First-principles data

crystal; space group; method; result
PdRb2Se2; Immm; r2SCAN+rVV10; "average vibrational frequency of the rubidium atoms 77 cm^-1; average vibrational frequency of the palladium atoms 144 cm^-1; average vibrational frequency of the selenium atoms 137 cm^-1"
Al3B4ErO12; R32; r2SCAN; "average vibrational frequency of the erbium atoms 121 cm^-1; average vibrational frequency of the aluminum atoms 424 cm^-1; average vibrational frequency of the boron atoms 920 cm^-1; average vibrational frequency of the oxygen atoms 555 cm^-1"
MoSSe; P-3m1; r2SCAN+rVV10; "average vibrational frequency of the molybdenum atoms 239 cm^-1; average vibrational frequency of the selenium atoms 193 cm^-1; average vibrational frequency of the sulfur atoms 313 cm^-1"
N2O3Ti3; Cmc21; r2SCAN; "average vibrational frequency of the titanium atoms 297 cm^-1; average vibrational frequency of the oxygen atoms 438 cm^-1; average vibrational frequency of the nitrogen atoms 523 cm^-1"
Cu3Sb4Sm3; I-43d; r2SCAN; "average vibrational frequency of the samarium atoms 99 cm^-1; average vibrational frequency of the copper atoms 148 cm^-1; average vibrational frequency of the antimony atoms 123 cm^-1"
BiLaO8V2; I-4m2; r2SCAN; "average vibrational frequency of the lanthanum atoms 141 cm^-1; average vibrational frequency of the bismuth atoms 76 cm^-1; average vibrational frequency of the vanadium atoms 418 cm^-1; average vibrational frequency of the oxygen atoms 399 cm^-1"
Ba2VN3; Cmce; r2SCAN; "average vibrational frequency of the barium atoms 97 cm^-1; average vibrational frequency of the vanadium atoms 387 cm^-1; average vibrational frequency of the nitrogen atoms 427 cm^-1"
half-Heusler AsCoHf; -; r2SCAN; "average vibrational frequency of the hafnium atoms 140 cm^-1; average vibrational frequency of the cobalt atoms 232 cm^-1; average vibrational frequency of the arsenic atoms 198 cm^-1"
Cl4Cs2I2Pd; I4/mmm; r2SCAN+rVV10; "average vibrational frequency of the cesium atoms 50 cm^-1; average vibrational frequency of the palladium atoms 160 cm^-1; average vibrational frequency of the iodine atoms 72 cm^-1; average vibrational frequency of the chlorine atoms 169 cm^-1"
P2Zn; Pna21; r2SCAN; "average vibrational frequency of the zinc atoms 156 cm^-1; average vibrational frequency of the phosphorus atoms 320 cm^-1"
In3LaTe6Y2; C2/m; r2SCAN+rVV10; "average vibrational frequency of the lanthanum atoms 101 cm^-1; average vibrational frequency of the yttrium atoms 127 cm^-1; average vibrational frequency of the indium atoms 56 cm^-1; average vibrational frequency of the tellurium atoms 89 cm^-1"
CrTeS; P3m1; r2SCAN+rVV10; "average vibrational frequency of the chromium atoms 202 cm^-1; average vibrational frequency of the tellurium atoms 93 cm^-1; average vibrational frequency of the sulfur atoms 253 cm^-1"